Task: estimate the harmonic transition-state theory on optB88-vdW//rev-vdW-DF2 result for the reaction Mo(C2H5)Cl3* → MoCl3* + C2H5* on Mo(110) (remark: the same calculation in rev-vdW-DF2 missed its lab check on barriers; only an estimate, as no saddle converged).
Answer: log10 of the backward rate constant in s⁻¹ (300 °C, per site at unit coverages) 13.1